Q: What does r²SCAN give for Hf2Co3Ir [R-3m, No. 166]?
A: The imaginary part of the interband dielectric function at 0.5 eV is 65, the imaginary part of the interband dielectric function at 0.75 eV is 52, the imaginary part of the interband dielectric function at 1 eV is 53, the imaginary part of the interband dielectric function at 1.25 eV is 36, the imaginary part of the interband dielectric function at 1.5 eV is 32 and the imaginary part of the interband dielectric function at 2 eV is 30.